Calculated properties

Within r2SCAN meta-GGA, Y₂ZnRuO₆ (No. 14) is found to have a maximum local magnetic moment of 1.89 Bohr magnetons, a μ_0M_s of 0.00 T and an energy gain of the FM state over the most stable alternative spin configuration of -295 meV per magnetic atom.
CuMnInO₃ (No. 160) was studied in r2SCAN+U, where its maximum local magnetic moment equals 3.97 Bohr magnetons, its μ_0M_s equals 0.00 T and its energy gain of the FM state over the most stable alternative spin configuration equals -108 meV per magnetic atom.
Within r2SCAN meta-GGA, SrCe₂Se₄ (No. 122) (remark: the magnetic order is undecided) is found to have a maximum local magnetic moment of 1.02 Bohr magnetons and a μ_0M_s of 0.00 T.
CuMnCrO₄ (No. 74) was studied in r2SCAN+U, where its maximum local magnetic moment equals 2.98 Bohr magnetons, its μ_0M_s equals 0.97 T and its energy gain of the FM state over the most stable alternative spin configuration equals 14 meV per magnetic atom.
Cu₄Mn₃FeIn₈O₂₀ (No. 187) was studied in r2SCAN+U (remark: the magnetic order is undecided), where its maximum local magnetic moment equals 3.79 Bohr magnetons, its μ_0M_s equals 0.18 T and its energy gain of the FM state over the most stable alternative spin configuration equals -115 meV per magnetic atom.
NiScO₃ (No. 63) was studied in r2SCAN+U, where its maximum local magnetic moment equals 1.08 Bohr magnetons, its μ_0M_s equals 0.00 T, its magnitude of the spin polarization at the Fermi level equals 0.00 % and its energy gain of the FM state over the most stable alternative spin configuration equals -38 meV per magnetic atom.
Within r2SCAN meta-GGA, NbMoMn₄InSn (No. 123) is found to have a maximum local magnetic moment of 3.59 Bohr magnetons, a μ_0M_s of 0.99 T and a magnitude of the spin polarization at the Fermi level of 40 %.
RbNaMn₂P₂ (No. 129) was studied in r2SCAN+rVV10, where its maximum local magnetic moment equals 3.81 Bohr magnetons, its μ_0M_s equals 0.00 T and its energy gain of the FM state over the most stable alternative spin configuration equals -507 meV per magnetic atom.
Within HSE06 hybrid DFT, SrCuZnF₇ (No. 14) is found to have a maximum local magnetic moment of 1.29 Bohr magnetons, a μ_0M_s of 0.00 T and an energy gain of the FM state over the most stable alternative spin configuration of -1 meV per magnetic atom.
Mn₃ReO₈ (No. 164) was studied in r2SCAN meta-GGA, where its maximum local magnetic moment equals 3.02 Bohr magnetons, its μ_0M_s equals 0.00 T and its energy gain of the FM state over the most stable alternative spin configuration equals -58 meV per magnetic atom.
Within HSE06 hybrid DFT, LaTcO₂N (No. 33) is found to have a maximum local magnetic moment of 1.23 Bohr magnetons and a μ_0M_s of 0.00 T.
LaHfNbO₅ (No. 166) was studied in r2SCAN meta-GGA, where its maximum local magnetic moment equals 0.58 Bohr magnetons, its μ_0M_s equals 0.00 T, its magnitude of the spin polarization at the Fermi level equals 0.00 % and its energy gain of the FM state over the most stable alternative spin configuration equals -38 meV per magnetic atom.
Within r2SCAN meta-GGA, SrRh₂Ge₄ (No. 123) (remark: the magnetic order is undecided) is found to have a maximum local magnetic moment of 0.54 Bohr magnetons, a μ_0M_s of 0.00 T, a magnitude of the spin polarization at the Fermi level of 0.00 % and an energy gain of the FM state over the most stable alternative spin configuration of -3 meV per magnetic atom.
Within r2SCAN meta-GGA, MnRuCu₃As (No. 129) (remark: the magnetic order is undecided) is found to have a maximum local magnetic moment of 3.81 Bohr magnetons, a μ_0M_s of 0.00 T, a magnitude of the spin polarization at the Fermi level of 0.00 % and an energy gain of the FM state over the most stable alternative spin configuration of -3 meV per magnetic atom.
Within r2SCAN meta-GGA, HfMn (No. 221) is found to have a maximum local magnetic moment of 3.29 Bohr magnetons, a μ_0M_s of 0.78 T, a magnitude of the spin polarization at the Fermi level of 59 % and an energy gain of the FM state over the most stable alternative spin configuration of 4.3 meV per magnetic atom.
Within r2SCAN meta-GGA, AgNiO₃ (No. 65) is found to have a maximum local magnetic moment of 0.36 Bohr magnetons, a μ_0M_s of 0.00 T and a magnitude of the spin polarization at the Fermi level of 76 %.